Computed values

wurtzite GaN (space group P63mc), Ru on Ga's site, charge 0, spin 1/2, about Cs symmetry, nucleus: Ga with 4 N at 1.95 to 1.96 Å, 3.24 Å from the atom with the most spin, mean of 2 alike; r2SCAN on HSE06 geometries (remark: the isotropic part lacks core polarization; in a test radical the isotropic part was over 25% off the all-electron value); isotropic ⁶⁹Ga hyperfine coupling a 54.1 MHz; axial ⁶⁹Ga hyperfine coupling b (A∥ = a + 2b) 2.18 MHz
beta-gallia, lithium-on-gallium substitution complexed with an oxygen monovacancy (Li_Ga–V_O), charge +2, spin 1, on the Ga site with 4 O at a mean 1.84 Å and the O site with 3 Ga at a mean 1.91 Å, about Cs symmetry, nucleus: Ga with 4 O at 1.82 to 1.86 Å, 3.3 Å from the atom with the most spin; HSE06 (remark: the isotropic part lacks core polarization); isotropic ⁶⁹Ga hyperfine coupling a -20.4 MHz; axial ⁶⁹Ga hyperfine coupling b (A∥ = a + 2b) 0.41 MHz
zinc-blende gallium(III) arsenide (space group F-43m), carbon-on-arsenic substitution complexed with an arsenic monovacancy (C_As–V_As), charge +1, spin 1/2, about Cs symmetry, nucleus: Ga with 3 As at 2.41 Å, 4.27 Å from the atom with the most spin, mean of 2 alike; r2SCAN on HSE06 geometries (remark: this charge is never the stable one; the isotropic part lacks core polarization; in a test radical the isotropic part was over 25% off the all-electron value); isotropic ⁶⁹Ga hyperfine coupling a 36.9 MHz; axial ⁶⁹Ga hyperfine coupling b (A∥ = a + 2b) 20.5 MHz
α-aluminium oxide, gallium-on-aluminum substitution complexed with a zinc-on-aluminum substitution (Ga_Al–Zn_Al), charge 0, spin 1/2, about C1 symmetry, nucleus: Ga with 6 O at 1.89 to 2.09 Å, part of the defect, 4.26 Å from the atom with the most spin; PBEsol on HSE06 geometries (remark: HSE06, which gave the structure, may spread the hole too far; the isotropic part lacks core polarization); isotropic ⁶⁹Ga hyperfine coupling a -15.1 MHz; axial ⁶⁹Ga hyperfine coupling b (A∥ = a + 2b) 0.28 MHz
monoclinic ZrO2 (space group P21/c), Ga on Zr's site next to a vacancy of O, charge -2, spin 1/2, on the O site with 3 Zr at a mean 2.09 Å, about C1 symmetry, nucleus: Ga with 2 O at 1.93 to 2.14 Å, part of the defect, 2.99 Å from the atom with the most spin; HSE06 (remark: the isotropic part lacks core polarization); isotropic ⁶⁹Ga hyperfine coupling a -181 MHz; axial ⁶⁹Ga hyperfine coupling b (A∥ = a + 2b) 11.1 MHz
zinc-blende gallium(III) phosphide, magnesium-on-gallium substitution complexed with an oxygen-on-phosphorus substitution (Mg_Ga–O_P), charge -1, spin 1/2, about Cs symmetry, nucleus: Ga with 4 P at 2.35 to 2.36 Å, 3.87 Å from the atom with the most spin, mean of 2 alike; HSE06 (remark: the isotropic part lacks core polarization); isotropic ⁶⁹Ga hyperfine coupling a 141 MHz; axial ⁶⁹Ga hyperfine coupling b (A∥ = a + 2b) 6.29 MHz